Simulation summary

- Hf3ZrTeS4Se3 (Cm): r2SCAN+D3(BJ) energy of mixing ΔE_mix (reference states: Hf3ZrS5Se3 and Hf3ZrTe5Se3, both in space group Cm) 3.629 meV atom⁻¹
- Hf3ZrTe3S2Se3 (Cm): PBE (remark: doubtful: it includes the strain energy of another functional's geometry) energy of mixing ΔE_mix (reference states: Hf3ZrS5Se3 and Hf3ZrTe5Se3, both in space group Cm) 4.939 meV atom⁻¹